First-principles data

* L12 scandium trialuminide [Pm-3m], neutral scandium-site vacancy, 32-atom cell: LDA density of states within about 0.4 eV of the Fermi level 0.335 states/eV per atom